Calculated properties

Crystal & Symmetry & System & Functional & Remark & Result \\
\hline
EuZnAl$_3$ & F222 & - & PBEsol & - & compression modulus 65 GPa \\
ScRhAu2 & I4/mmm & (100) surface, 7.8 Å film & SevenNet-0 (machine-learned potential) & - & surface energy σ 1.2 J/m2 \\
CuFeSb & P4/nmm & (100) surface, 5.8 Å film & HSE06 & - & near-Fermi-level density of states (DOS, window half-width ≈ 0.2 eV) 0.266 states/eV per atom; spin polarisation in the vicinity of the Fermi level 14.89 %; maximum local spin moment 3.251 μB \\
CaAg$_2$GeF$_8$ & Cmmm & neutral Ge self-interstitial (Ge$_{i}$), 24-atom simulation cell & N12 & - & theoretical max. energy gap near E$_F$ 2.089 eV; theoretical electronic gap between occupied and empty levels 0.364 eV \\
CsTiTe$_2$ & C2/c & neutral Te-on-Ti antisite (Te$_{Ti}$), 32-atom simulation cell, with respect to the elemental phases & PBEsol & - & ΔE$_f$ 1.9 eV \\
Sc$_3$InGaN$_5$ & R3m & - & r²SCAN+D3(BJ)-ATM+SOC & - & theoretical max. energy gap near E$_F$ 1.051 eV; theoretical electronic gap between occupied and empty levels 1.051 eV \\
Ni4Cu3Zn & I4/mmm & (100) surface, 5.9 Å film & HSE06 & doubtful: it includes the strain energy of another functional's geometry & surface energy σ 1.7 J/m2 \\
Ni$_7$Si & Fm$\bar{3}$m & In dopant on a Si site (In$_{Si}$), 1-in-4 replacement & rVV10 & doubtful: the average over energy may be far from the value at the Fermi level itself, and can even change the other way & spin polarisation in the vicinity of the Fermi level -40.23 % \\
Y$_5$RhAu$_4$ (110) surface & P4/mmm & 5.0 Å thin film & HISS & - & near-Fermi-level density of states (DOS, window half-width ≈ 0.2 eV) 0.690 states/eV per atom \\
La$_2$RuNi$_3$ & R$\bar{3}$m & Zr dopant on a La site (Zr$_{La}$), 1-in-8 replacement & vdW-DF-cx & - & near-Fermi-level density of states (DOS, window half-width ≈ 0.4 eV) 0.840 states/eV per atom \\
IrNiCu$_2$Al$_4$ & Cmm2 & Pt dopant on an Ir site (Pt$_{Ir}$), 1-in-4 replacement & LDA & - & near-Fermi-level density of states (DOS, window half-width ≈ 0.4 eV) 0.277 states/eV per atom \\
FrScSe2 & P63/mmc & (11-20) surface, 8.0 Å film & r2SCAN & - & ionization energy 4.2 eV \\